DFT-LDA gives CoAg (R-3m) (spins alternating (10-11) planes) a magnetic moment of 0.0 μB/atom.
DFT (PBEsol) predicts that ScRhNiSn (No. 119) (on the lattice of ScRhPtSn) has a magnetic moment of 0.0 μB/atom.
HLE17 predicts that Mn2InAl (P4/mmm) (remark: doubtful: the cells may differ in a second way, such as a distortion that only some of them made, so their differences needn't come from the stated change) has a magnetic moment of 1.6 μB/atom.
DFT (PBEsol) predicts that MnCo2Sn (No. 225) has a magnetic moment of 1.3 μB/atom. As measured, MnCo2Sn (Fm-3m) has a saturation moment per atom of 1.24 μB (low temperature compared to Tc, SQUID magnetometry).
r2SCAN meta-GGA gives MgRhF6 (P-3) a magnetic moment of 0.1 μB/atom.
r2SCAN meta-GGA predicts that MnAg5Al (P4/mmm) has a magnetic moment of 0.0 μB/atom.
DFT (PBEsol) gives Li2MnSiSe4 (No. 121) a magnetic moment of 0.6 μB/atom.
optB88-vdW gives La2CrIr3P4 (P-4m2) a magnetic moment of 0.3 μB/atom.
r2SCAN meta-GGA gives Ag2FeGeSe4 (No. 31) (remark: not the ground state) a magnetic moment of 0.5 μB/atom.
BEEF-vdW gives Ru3Rh2Co2 (No. 166) a magnetic moment of 0.5 μB/atom.
HSE06 hybrid DFT gives Fe7Ni (No. 47) a magnetic moment of 2.7 μB/atom.
HSE03 predicts that RuNiCo4 (No. 12) has a magnetic moment of 1.8 μB/atom.